r²SCAN predicts that Rb<sub>2</sub>CO<sub>3</sub> [P2<sub>1</sub>/c] has a phonon contribution to the Helmholtz free energy (T = 50 K) of 76 meV per atom, a phonon contribution to the Helmholtz free energy (T = 100 K) of 72 meV per atom, a phonon contribution to the Helmholtz free energy (T = 200 K) of 53 meV per atom, a phonon contribution to the Helmholtz free energy (T = 298 K) of 26 meV per atom, a phonon contribution to the Helmholtz free energy (T = 600 K) of -90 meV per atom and a phonon contribution to the Helmholtz free energy (T = 1000 K) of -296 meV per atom.
r²SCAN+rVV10 gives CsI2Br [Pnma] a phonon contribution to the Helmholtz free energy (T = 50 K) of 10 meV per atom, a phonon contribution to the Helmholtz free energy (T = 100 K) of -2 meV per atom, a phonon contribution to the Helmholtz free energy (T = 200 K) of -42 meV per atom, a phonon contribution to the Helmholtz free energy (T = 298 K) of -94 meV per atom, a phonon contribution to the Helmholtz free energy (T = 600 K) of -298 meV per atom and a phonon contribution to the Helmholtz free energy (T = 1000 K) of -629 meV per atom.
r²SCAN+rVV10 predicts that CsGdHgSe3 [Cmcm] has a phonon contribution to the Helmholtz free energy (T = 50 K) of 17 meV per atom, a phonon contribution to the Helmholtz free energy (T = 100 K) of 9 meV per atom, a phonon contribution to the Helmholtz free energy (T = 200 K) of -22 meV per atom, a phonon contribution to the Helmholtz free energy (T = 298 K) of -65 meV per atom, a phonon contribution to the Helmholtz free energy (T = 600 K) of -241 meV per atom and a phonon contribution to the Helmholtz free energy (T = 1000 K) of -535 meV per atom.
r²SCAN gives Dy<sub>3</sub>Ni<sub>13</sub>B<sub>2</sub> [P6/mmm] a phonon contribution to the Helmholtz free energy (T = 50 K) of 41 meV per atom, a phonon contribution to the Helmholtz free energy (T = 100 K) of 38 meV per atom, a phonon contribution to the Helmholtz free energy (T = 200 K) of 22 meV per atom, a phonon contribution to the Helmholtz free energy (T = 298 K) of -3 meV per atom, a phonon contribution to the Helmholtz free energy (T = 600 K) of -122 meV per atom and a phonon contribution to the Helmholtz free energy (T = 1000 K) of -338 meV per atom.
r²SCAN predicts that CsC4O3N2H4I [P-1] has a phonon contribution to the Helmholtz free energy (T = 50 K) of 167 meV per atom, a phonon contribution to the Helmholtz free energy (T = 100 K) of 163 meV per atom, a phonon contribution to the Helmholtz free energy (T = 200 K) of 152 meV per atom, a phonon contribution to the Helmholtz free energy (T = 298 K) of 135 meV per atom, a phonon contribution to the Helmholtz free energy (T = 600 K) of 60 meV per atom and a phonon contribution to the Helmholtz free energy (T = 1000 K) of -80 meV per atom.
r²SCAN+U gives BaMn(PO<sub>4</sub>)<sub>2</sub> [P-3] a phonon contribution to the Helmholtz free energy (T = 50 K) of 89 meV per atom, a phonon contribution to the Helmholtz free energy (T = 100 K) of 88 meV per atom, a phonon contribution to the Helmholtz free energy (T = 200 K) of 80 meV per atom, a phonon contribution to the Helmholtz free energy (T = 298 K) of 66 meV per atom, a phonon contribution to the Helmholtz free energy (T = 600 K) of -9 meV per atom and a phonon contribution to the Helmholtz free energy (T = 1000 K) of -160 meV per atom.
r²SCAN+U+rVV10 predicts that Cs<sub>3</sub>MnBr<sub>5</sub> [I4/mcm] has a phonon contribution to the Helmholtz free energy (T = 50 K) of 12 meV per atom, a phonon contribution to the Helmholtz free energy (T = 100 K) of 1 meV per atom, a phonon contribution to the Helmholtz free energy (T = 200 K) of -36 meV per atom, a phonon contribution to the Helmholtz free energy (T = 298 K) of -86 meV per atom, a phonon contribution to the Helmholtz free energy (T = 600 K) of -283 meV per atom and a phonon contribution to the Helmholtz free energy (T = 1000 K) of -604 meV per atom.
r²SCAN predicts that WN2 [Fd-3m] has a phonon contribution to the Helmholtz free energy (T = 50 K) of 74 meV per atom, a phonon contribution to the Helmholtz free energy (T = 100 K) of 71 meV per atom, a phonon contribution to the Helmholtz free energy (T = 200 K) of 59 meV per atom, a phonon contribution to the Helmholtz free energy (T = 298 K) of 40 meV per atom, a phonon contribution to the Helmholtz free energy (T = 600 K) of -54 meV per atom and a phonon contribution to the Helmholtz free energy (T = 1000 K) of -232 meV per atom.
r²SCAN predicts that beta-SnB<sub>4</sub>O<sub>7</sub> has a phonon contribution to the Helmholtz free energy (T = 50 K) of 118 meV per atom, a phonon contribution to the Helmholtz free energy (T = 100 K) of 117 meV per atom, a phonon contribution to the Helmholtz free energy (T = 200 K) of 112 meV per atom, a phonon contribution to the Helmholtz free energy (T = 298 K) of 104 meV per atom, a phonon contribution to the Helmholtz free energy (T = 600 K) of 51 meV per atom and a phonon contribution to the Helmholtz free energy (T = 1000 K) of -66 meV per atom.
r²SCAN predicts that Ca<sub>4</sub>GeN<sub>4</sub> [P2<sub>1</sub>/c] has a phonon contribution to the Helmholtz free energy (T = 50 K) of 59 meV per atom, a phonon contribution to the Helmholtz free energy (T = 100 K) of 58 meV per atom, a phonon contribution to the Helmholtz free energy (T = 200 K) of 49 meV per atom, a phonon contribution to the Helmholtz free energy (T = 298 K) of 32 meV per atom, a phonon contribution to the Helmholtz free energy (T = 600 K) of -59 meV per atom and a phonon contribution to the Helmholtz free energy (T = 1000 K) of -235 meV per atom.
r²SCAN gives Co<sub>3</sub>Ni [P6<sub>3</sub>/mmc] a phonon contribution to the Helmholtz free energy (T = 50 K) of 40 meV per atom, a phonon contribution to the Helmholtz free energy (T = 100 K) of 39 meV per atom, a phonon contribution to the Helmholtz free energy (T = 200 K) of 26 meV per atom, a phonon contribution to the Helmholtz free energy (T = 298 K) of 4 meV per atom, a phonon contribution to the Helmholtz free energy (T = 600 K) of -106 meV per atom and a phonon contribution to the Helmholtz free energy (T = 1000 K) of -311 meV per atom.
r²SCAN gives Rb<sub>2</sub>AgBrF<sub>8</sub> [Immm] a phonon contribution to the Helmholtz free energy (T = 50 K) of 40 meV per atom, a phonon contribution to the Helmholtz free energy (T = 100 K) of 35 meV per atom, a phonon contribution to the Helmholtz free energy (T = 200 K) of 15 meV per atom, a phonon contribution to the Helmholtz free energy (T = 298 K) of -14 meV per atom, a phonon contribution to the Helmholtz free energy (T = 600 K) of -145 meV per atom and a phonon contribution to the Helmholtz free energy (T = 1000 K) of -377 meV per atom.
r²SCAN predicts that defect wurtzite C<sub>2</sub>HN<sub>3</sub> has a phonon contribution to the Helmholtz free energy (T = 50 K) of 188 meV per atom, a phonon contribution to the Helmholtz free energy (T = 100 K) of 188 meV per atom, a phonon contribution to the Helmholtz free energy (T = 200 K) of 187 meV per atom, a phonon contribution to the Helmholtz free energy (T = 298 K) of 184 meV per atom, a phonon contribution to the Helmholtz free energy (T = 600 K) of 158 meV per atom and a phonon contribution to the Helmholtz free energy (T = 1000 K) of 85 meV per atom.
r²SCAN+rVV10 gives SrZn2Sb2 [P-3m1] a phonon contribution to the Helmholtz free energy (T = 50 K) of 20 meV per atom, a phonon contribution to the Helmholtz free energy (T = 100 K) of 14 meV per atom, a phonon contribution to the Helmholtz free energy (T = 200 K) of -13 meV per atom, a phonon contribution to the Helmholtz free energy (T = 298 K) of -52 meV per atom, a phonon contribution to the Helmholtz free energy (T = 600 K) of -215 meV per atom and a phonon contribution to the Helmholtz free energy (T = 1000 K) of -491 meV per atom.
r²SCAN+U gives Mn2(SO4)3 [R-3] a phonon contribution to the Helmholtz free energy (T = 50 K) of 94 meV per atom, a phonon contribution to the Helmholtz free energy (T = 100 K) of 93 meV per atom, a phonon contribution to the Helmholtz free energy (T = 200 K) of 85 meV per atom, a phonon contribution to the Helmholtz free energy (T = 298 K) of 71 meV per atom, a phonon contribution to the Helmholtz free energy (T = 600 K) of -2 meV per atom and a phonon contribution to the Helmholtz free energy (T = 1000 K) of -150 meV per atom.
r²SCAN+rVV10 predicts that BaMn2Bi2 [I4/mmm] has a phonon contribution to the Helmholtz free energy (T = 50 K) of 17 meV per atom, a phonon contribution to the Helmholtz free energy (T = 100 K) of 9 meV per atom, a phonon contribution to the Helmholtz free energy (T = 200 K) of -22 meV per atom, a phonon contribution to the Helmholtz free energy (T = 298 K) of -65 meV per atom, a phonon contribution to the Helmholtz free energy (T = 600 K) of -241 meV per atom and a phonon contribution to the Helmholtz free energy (T = 1000 K) of -535 meV per atom.